Simulation summary

| formula | case | functional | remark | E_ads (negative for stable adsorption) [eV] |
|---|---|---|---|---|
| atomic S adsorbed on α-cristobalite SiO2(101) with 4.9 single silanols per nm² | θ = 0.61 nm⁻² | HSE06-D3//r²SCAN+rVV10 | the same calculation in r2SCAN+rVV10 missed its lab check; at best metastable, as a reacted form is lower in r2SCAN+rVV10; a bond of the surface opens | -0.87 |